[r²SCAN] titanium germanide (Ti3Ge) (Cmcm, orthorhombic), (001) surface plane, 9.1 Å thick film: calculated band gap = 0.00 eV
[HISS] hafnium titanium iridium oxide (Hf2TiIrO8) (Cmm2, orthorhombic), (100) surface plane, 10.0 Å thick film: calculated band gap = 0.00 eV
[r2SCAN+SOC] BaCu4P2 (R-3m), (10-11) surface, 6.9 Å film: calculated band gap = 0.00 eV
[HSE] ScHfZr2 (Pnma), (001) surface, 19.2 Å film: calculated band gap = 0.00 eV